Computed values

We ran vdW-DF-cx on Sn5S6 [R-3m] and found that its density of states within about 0.4 eV of the Fermi level is 0.405 states/eV per atom.